We ran r2SCAN + spin-orbit coupling on FeAl2B2 (space group P4/mbm, tetragonal) and found that its magnetic anisotropy constant is 0.063 MJ/m³ and its magnetic anisotropy energy is 0.019 meV per magnetic atom.
We ran r2SCAN+U on Co4B6O13 (space group I-43m, cubic) (600 K) and found that its median speed (heat carriers) is 4.4 km/s.
When electrons in Ba3AlSb3 (space group Cmce) is calculated with HSE06 + spin-orbit coupling, the Seebeck coefficient at 900 K (doping 1e+21 per cm³) is -82 μV/K.
When NaTlMnCl4 (space group P21/m) is calculated with r2SCAN + spin-orbit coupling, the orbital moments (spins along [403], Mn) is 0.005 μB and the orbital moments (spins along b, Mn) is 0.006 μB.
We ran r2SCAN with HSE06 band edges on Ni_U in Na4CdU3N8 (space group R-3m, rhombohedral) and found that its transition level above valence band (+1/0) is 0.79 eV and its transition level below conduction band (+1/0) is 1.48 eV.
We ran r2SCAN+rVV10 with HSE06 band edges on the hexagonal CaAgAs(10-10)/trigonal Ag2BaS2(0001) heterojunction (remark: this method missed its lab check) and found that its conduction offset (film less substrate) is -0.43 eV.
We ran r2SCAN+U shifted to the HSE06 gap on Sr3NiIrO6 (space group R-3c) and found that its refractive index at 589 nm is 1.16.
When cubic SiGe(110) grown on tetragonal zinc silicon arsenide (110) is calculated with r2SCAN+rVV10, the interface dipole is 0.19 eV.
We ran DFT-r2SCAN on CsPdH3 (space group P63/mmc, hexagonal) and found that its daylight through a 10 nm film is 83 %.
When Rb2CoMnS4 (space group Fddd) is calculated with r2SCAN + spin-orbit coupling, the orbital moments (spins along c, Mn) is 0.015 μB, the orbital moments (spins along c, S) is 0.003 μB, the orbital moments (spins along b, Co) is 0.070 μB, the orbital moments (spins along b, Mn) is 0.014 μB and the orbital moments (spins along b, S) is 0.002 μB.
We ran DFT-r2SCAN on V2Ir3Pt3 (space group P-6m2, hexagonal) and found that its spin wave stiffness is 818 meV Å² and its exchange stiffness is 2.1 pJ/m.
When holes in Ca2YBiO6 (space group R3) is calculated with HSE06 + spin-orbit coupling (remark: The holes are so heavy that they may hop rather than move in bands, which the calculation assumes), the Seebeck coefficient at 900 K (doping 1e+18 per cm³) is 914 μV/K, the Seebeck coefficient at 900 K (doping 1e+19 per cm³) is 716 μV/K, the Seebeck coefficient at 900 K (doping 1e+20 per cm³) is 518 μV/K and the Seebeck coefficient at 900 K (doping 1e+21 per cm³) is 319 μV/K.